Task: estimate the DFT (LDA) result for cubic perovskite barium zirconate.
Answer: average electron effective mass 0.47 mₑ

Task: estimate the DFT-PBEsol result for SnCs2BrI5 (I4mm) (+2.4% equibiaxial strain in (001), other strain components zero) (remark: doubtful: the gap is so narrow that the bands may be inverted).
Answer: average electron effective mass 0.21 mₑ

Q: What does MS2 give for ordered Sn0.75Si0.25C (P-43m) (remark: doubtful: the k-points may have missed a band edge, or a crossing of bands)?
A: The average electron effective mass is 0.60 mₑ.

Task: estimate the DFT-r2SCAN result for ordered Sc0.625In0.375N (Pmm2).
Answer: average electron effective mass 0.38 mₑ

Q: What does DFT-PBEsol give for InAlSb2 (P-4m2) (+0.8% uniaxial strain along [001])?
A: The average electron effective mass is 0.04 mₑ.

Task: estimate the DFT-PBEsol result for In3BP4 (P-43m) (at p = 2 GPa).
Answer: average electron effective mass 0.27 mₑ

Task: estimate the DFT (LDA) result for ordered ZnSe0.5Te0.5 (P3m1).
Answer: average electron effective mass 0.09 mₑ

Q: What does DFT-PBE give for ordered W0.5Mo0.5O3 (Amm2) (+3% uniaxial strain parallel to [010]) (remark: doubtful)?
A: The average electron effective mass is 0.53 mₑ.

Task: estimate the DFT-PBEsol result for elpasolite cesium silver bismuth bromide.
Answer: average electron effective mass 0.28 mₑ

Task: estimate the PBEsol+D3 result for Al6P5As (P3m1) (at 3 GPa).
Answer: average electron effective mass 0.31 mₑ

Q: What does r2SCAN+rVV10 give for NbTaAl2Sr4O12 (I4/mmm) (remark: doubtful)?
A: The average electron effective mass is 0.44 mₑ.

Task: estimate the DFT (LDA) result for calcium peroxide (I4/mmm).
Answer: average electron effective mass 1.30 mₑ

Task: estimate the mBJ result for hexagonal boron nitride (at p = 1.5 GPa).
Answer: average electron effective mass 0.65 mₑ

Q: What does DFT (LDA) give for ZrPtS4 (P2/m)?
A: The average electron effective mass is 0.39 mₑ.

Task: estimate the DFT-PBE result for Pb4SSeTe2 (Pmm2) ((010) in-plane biaxial strain of +1.6%).
Answer: average electron effective mass 0.14 mₑ

Task: estimate the DFT (LDA) result for Tl3AsS3 (R3m) ((11-20) in-plane biaxial strain of +2%).
Answer: average electron effective mass 0.33 mₑ

Q: What does RPBE give for yttrium niobate (P2/c)?
A: The average electron effective mass is 2.28 mₑ.

Q: What does GLLB-SC give for AgNa4Cl5 (Immm) (-1.5% uniaxial strain parallel to [010])?
A: The average electron effective mass is 0.64 mₑ.

Task: estimate the DFT (LDA) result for WCs4SeO6 (P3) (remark: doubtful).
Answer: average electron effective mass 5.14 mₑ

Q: What does DFT-r2SCAN give for MnCdSe2 (Pm)?
A: The average electron effective mass is 0.17 mₑ.

Q: What does optB88-vdW give for FeAsS (P21/c) (-3% biaxial strain in the (100) plane, other dimensions held)?
A: The average electron effective mass is 2.41 mₑ.

Q: What does MS2 give for gamma-HMnO2 (P21/c)?
A: The average electron effective mass is 1.63 mₑ.

Task: estimate the DFT-PBEsol result for Sn2Zr3Pb5O15 (R3m).
Answer: average electron effective mass 0.63 mₑ

Task: estimate the GLLB-SC result for LiBO2 (P21/c) (-1% biaxial strain in the (001) plane).
Answer: average electron effective mass 0.67 mₑ